Calculated properties

compound, method, remark, distance to the nearest Cu atom (at the easiest hop's saddle) [Å], height above the clean surface's outermost atom (at the easiest hop's saddle) [Å], Bader charge (at the easiest hop's saddle) [e], magnitude of its Hirshfeld spin moment (at the easiest hop's saddle) [μB]
single Cu adatom on 0.25 ML S/Cu(100), r²SCAN+rVV10, the added element's arrangement is assumed, 2.27, 0.45, 0.33, 0.00
single Ru atom adsorbed on a pseudomorphic Cu bilayer on Co(0001), RPBE, the added element's arrangement is assumed, 2.42, 1.89, 0.02, 2.17